Within r²SCAN, La2Au4ZnSn (P-3m1, no. 164) is found to have a La 5d partial density of states at the Fermi level per eV per La atom of 1.20, a La 4f partial density of states at the Fermi level per eV per La atom of 0.13, an Au 5d partial density of states at the Fermi level per eV per Au atom of 0.095, a Zn 3d partial density of states at the Fermi level per eV per Zn atom of 0.006, a Sn 5s partial density of states at the Fermi level per eV per Sn atom of 0.049 and a Sn 5p partial density of states at the Fermi level per eV per Sn atom of 0.84.
Within r²SCAN, Zr3PdZn2 (P4/mmm, no. 123) is found to have an electric field gradient (EFG) V_zz at palladium nuclei of -6.49 ×10²¹ V/m², a η_Q(Pd) of 0.02, a magnitude of the Pd quadrupole coupling constant of 104 MHz, a highest zero-field quadrupole resonance frequency of the Pd nuclei of 31.1 MHz, an electric field gradient (EFG) V_zz at zinc nuclei of 0.37 ×10²¹ V/m² and a η_Q(Zn) of 0.35.
FeGeOSe (P212121, no. 19) was studied in r²SCAN, where its average electron effective mass equals 0.95 mₑ.
Within r²SCAN, Sc3GaO (Cmcm) is found to have a bare Drude plasma energy of 3.26 eV, a minimum principal-axis bare plasma energy ħω_p,min of 1.85 eV, a lowest plasmon frequency of 14.30 eV, a solar absorptance α_s (opaque) of 51 %, a VLT (10 nm film) of 34 % and an energy width ΔE of the hyperbolic window of 0.00 eV.
AuAs2 (Pnnm, no. 58) was studied in r²SCAN, where its plasma energy ħω_p equals 5.38 eV, its v_F,rms equals 7.45 ×10⁵ m/s, its ρ_0 × λ equals 13.4 ×10⁻¹⁶ Ω m², its lowest free-carrier plasma energy equals 4.94 eV, its maximum plasma frequency equals 5.78 eV and its resistivity scaling figure of merit ρλ for the best axis equals 11.7 ×10⁻¹⁶ Ω m².
Within r²SCAN, BaMg4In2 (R-3m, no. 166) is found to have an ε″ (interband, 0.5 eV) of 29, an ε″ (interband, 0.75 eV) of 26, an ε″ (interband, 1 eV) of 22, an ε″ (interband, 1.25 eV) of 21, an ε″ (interband, 1.5 eV) of 35 and an ε″ (interband, 2 eV) of 28.
Within r²SCAN+U, NaSr2UF8 (I4/mmm, no. 139) is found to have a valence-band separation E_v1 − E_v2 within the VBM spin channel of 0.00 eV.
Within r²SCAN, LiAuGa2Se4 (I-4, no. 82) is found to have an electron density-of-states effective mass of 0.14 mₑ, an effective DOS N_c (T = 300 K) of 1.3e+18 per cm³, an energy separation to the next conduction band of 1.76 eV, an effective mass (holes) of 1.2 mₑ, a m_h* (DOS) of 2.2 mₑ and an effective valence band density of states (300 K) of 8.1e+19 per cm³.
Within r²SCAN, Ba2Zn3Ga (Fmmm, no. 69) is found to have an average QTAIM atomic volume of Ba of 30.2 Å³, an average QTAIM atomic volume of Zn of 26.8 Å³ and an average QTAIM atomic volume of Ga of 30.9 Å³.
TlMgNpCl6 (P-31c, no. 163) was studied in r²SCAN+U, where its average QTAIM charge of Tl equals 0.81 e, its average QTAIM charge of Mg equals 1.74 e, its average QTAIM charge of Np equals 2.12 e and its average QTAIM charge of Cl equals -0.78 e.
CrRh2Ir (P4/mmm, no. 123) was studied in r²SCAN, where its optical absorption per unit volume of a small spherical particle in water between 400 and 700 nm equals 9.1 μm²/μm³ and its optical absorption per unit volume of a small spherical particle in water between 700 and 1350 nm equals 2.2 μm²/μm³.
Ti5NbRh6 (Immm, no. 71) was studied in r²SCAN (remark: metallic, and in good metals electrons carry most of the heat), where its B/G ratio equals 2.71, its longitudinal speed of sound equals 5.97 km s⁻¹, its speed of sound (transverse waves) equals 2.97 km s⁻¹, its mean sound velocity v_m equals 3.33 km s⁻¹, its θ_D equals 403 K and its minimum lattice thermal conductivity equals 1.1 W/m·K.
Na3La2NpSe6 (C2/m) was studied in r²SCAN+rVV10, where its hole effective mass along b equals 5.7 mₑ and its a-axis hole mass m_h,a equals 12 mₑ.
Within r²SCAN+U, Ce2U3O10 (P-1, no. 2) is found to have a shortest U–O bond length of 2.20 Å and a shortest Ce–O bond length of 2.36 Å.
Within r²SCAN, WCo2Rh (Cmcm, no. 63) is found to have a cell volume per atom of 12.5 Å³/atom.
Within r²SCAN, Cu2Au2Sb (P4/mbm, no. 127) is found to have an average QTAIM atomic volume of Cu of 11.4 Å³, an average QTAIM atomic volume of Au of 20.0 Å³ and an average QTAIM atomic volume of Sb of 21.0 Å³.